First-principles data

- orthorhombic HfZrTi2O8 (space group C222): MACE-MPA-0 (machine-learned potential) energy relative to the composition-weighted average of HfTi3O8 and HfZr3O8 in their C222 forms 21.20 meV/atom